Simulation summary

r²SCAN+U gives Fe1 Ir1 O6 Zn1 (P-31c) an asymmetry parameter of the electric field gradient at Fe of 0.43.
r²SCAN+rVV10 predicts that Bi1 Sb1 Te4 Tl2 (P2/m) has a modulus of the antimony nuclear quadrupole coupling e²Qq/h of 10.8 MHz and a highest zero-field quadrupole resonance frequency of the Sb nuclei of 2.94 MHz.